Calculated properties

α-cristobalite SiO2(101) with 4.9 single silanols per nm², band of the O-H stretch of weakly hydrogen-bonded OH bonded to Si (2 modes per cell) at the reacting site after the step Ta-O-H* + HfCl4 → Ta-O-HfCl3* + HCl (earlier: TaCl5 binds at O-H and loses Cl as HCl, then H2O replaces the grafted group's Cl with OH, releasing HCl (four times)), 1.6 nm² cell by rev-vdW-DF2 (remark: such values missed their lab check in r2SCAN+rVV10; the product may have lower forms) -> harmonic band position averaged over modes with intensities as weights 3573 cm⁻¹
HfO2 in Pca21, Si on Hf's site next to a vacancy of O, charge +2, at a 3-fold site of O, C1 symmetry, local vibrational mode: the 2nd highest of 2, mainly a stretch of O-Si by RPBE at r2SCAN's lattice (remark: its lab check passed, but had no case like this; the structure may be metastable in r2SCAN; may lie within the host's longitudinal optical band) -> mode frequency (harmonic) 798 cm⁻¹
gallium(III) nitride, Sc–N defect pair (Sc_Ga–N_i), charge +1, Cs symmetry, local vibrational mode: the highest of 2, mainly a stretch of N-N by DFT (r2SCAN) -> mode frequency (harmonic) 1540 cm⁻¹, harmonic LVM frequency (defect nitrogen as ¹⁵N instead of ¹⁴N) 1513 cm⁻¹, harmonic frequency with ¹⁵N substituted for ¹⁴N at an N site 1.26 Å from the defect N atom 1516 cm⁻¹
bare Ru(0001), band of the C-O stretch of CO bonded to Ni (one mode per cell) at the reacting site after the step Ni(CO)4 → Ni(CO)3* + CO*, 1.0 nm² cell by rev-vdW-DF2 (remark: such values missed their lab check in r2SCAN+rVV10; the product may have lower forms) -> harmonic normal-mode frequency 2052 cm⁻¹
β-Si3N4(0001) surface terminated with 6.0 NH2 and 6.0 NH per nm², band of the wag of NH2 bonded to Hf and Si (mixed with the rock of NH2 bonded to Si; twist of NH2 bonded to Hf and Si; the higher in wavenumber of 2 such; one mode per cell) at the reacting site after the step N-HfCl(NH2)2* + NH3 → N-Hf(NH2)3* + HCl (earlier: HfCl4 binds at N-H and loses Cl as HCl, then NH3 replaces the grafted group's Cl with NH2, releasing HCl (twice)), 1.5 nm² surface cell by DFT-PBEsol (remark: such values missed their lab check in r2SCAN+rVV10; the product may have lower forms) -> harmonic normal-mode frequency 930 cm⁻¹
indium(III) phosphide, Be–O defect pair (BeIn–OP), charge 0, C3v symmetry, local vibrational mode: the highest of 8, 2-fold degenerate by RPBE at r2SCAN's lattice -> harmonic wavenumber for a supercell of 64 lattice sites with single-k-point sampling 582 cm⁻¹
hafnium orthosilicate in I4_1/amd, Al–F defect pair (AlSi–FO), charge 0, Cs symmetry, local vibrational mode: the only one, in a phonon gap by HSE06 at r2SCAN's lattice (remark: its lab check passed, but had no case like this; may lie within the host's longitudinal optical band) -> mode frequency (harmonic) 584 cm⁻¹
(2×1)-reconstructed Si(100) surface with each dimer atom capped by a single H, band of the rock of CH3 bonded to C (mixed with the C-C stretch of CH3 bonded to C; rock of CH2 bonded to C and N; the higher in wavenumber of 2 such; 7 modes per cell) at the reacting site after the step Si-H* + Hf(NEt2)4 → Si-Hf(NEt2)3* + HNEt2, 1.2 nm² surface cell by rev-vdW-DF2 (remark: the product may have lower forms) -> harmonic band position averaged over modes with intensities as weights 1067 cm⁻¹
α-aluminium oxide in R-3c, O–O defect pair (O_i–O_i), charge +2, C1 symmetry, local vibrational mode: the 2nd highest of 2, mainly a stretch of O-O by RPBE at r2SCAN's lattice (remark: its lab check passed, but had no case like this) -> mode frequency (harmonic) 1105 cm⁻¹
aluminum nitride, B–Y defect pair (BAl–YAl), charge 0, Cs symmetry, local vibrational mode: the 3rd highest of 3, mostly of atoms other than the defect's B, in a phonon gap by PBEsol at r2SCAN's lattice (remark: its lab check passed, but had no case like this) -> mode frequency (harmonic) 598 cm⁻¹
hydroxylated monoclinic ZrO2(001) slab carrying 7.5 bridging OH groups per square nanometer, band of the O-H stretch of hydrogen-bonded OH bonded to two Zr (the higher in wavenumber of 2 such; 2 modes per cell) at the reacting site after the step O-H* + SiMe3(NMe2) → O-SiMe3* + HNMe2, 1.1 nm² surface cell by DFT-PBEsol (remark: such values missed their lab check in r2SCAN+rVV10; the product may have lower forms) -> harmonic band position averaged over modes with intensities as weights 3186 cm⁻¹
zinc(II) oxide, N–Si defect pair (NO–SiZn), charge +1, Cs symmetry, local vibrational mode: the 8th highest of 10, in a phonon gap by DFT (r2SCAN) (remark: its lab check passed, but had no case like this) -> mode frequency (harmonic) 359 cm⁻¹, harmonic vibrational frequency with silicon-30 substituted for the defect's silicon-28 atom 358 cm⁻¹, harmonic LVM frequency (defect nitrogen as ¹⁵N instead of ¹⁴N) 358 cm⁻¹, ¹⁸O-labelled mode wavenumber in the harmonic approximation (label replacing one ¹⁶O at 1.69 Å from the Si of the defect) 350 cm⁻¹
gallium(III) arsenide, Ga–Li defect pair (Ga_As–Li_i), charge -1, C3v symmetry, local vibrational mode: the highest of 3, mainly a stretch of Ga-Li by PBEsol at r2SCAN's lattice -> harmonic wavenumber for a supercell of 64 lattice sites with single-k-point sampling 410 cm⁻¹
zirconium orthosilicate in I4_1/amd, F–P defect pair (FO–PSi), charge 0, Cs symmetry, local vibrational mode: the only one, mostly of atoms other than the defect's P and F, in a phonon gap by HSE06 at r2SCAN's lattice (remark: its lab check passed, but had no case like this) -> mode frequency (harmonic) 830 cm⁻¹
hexagonal lanthanum(III) oxide in P-3m1, Si–vacancy defect pair (SiLa–VO), charge +3, at a 4-fold site of O, 6-fold site of O and a 4-fold site of O, C1 symmetry, local vibrational mode: the highest of 4 by DFT (r2SCAN) (remark: its lab check passed, but had no case like this) -> mode frequency (harmonic) 845 cm⁻¹, harmonic vibrational frequency with silicon-30 substituted for the defect's silicon-28 atom 831 cm⁻¹
bare Ir(111), band of the antisymmetric C-H stretch of CH3 bonded to N (2 modes per cell) at the reacting site before the step NMe2* + H* → HNMe2 (earlier: HNMe2 dissociates at a bond to H), 1.0 nm² cell by r2SCAN+rVV10 (remark: such values missed their lab check in r2SCAN+rVV10) -> harmonic band position averaged over modes with intensities as weights 3067 cm⁻¹, anharmonicity-corrected wavenumber (Morse model) 2917 cm⁻¹, harmonic frequency with H replaced by D 2275 cm⁻¹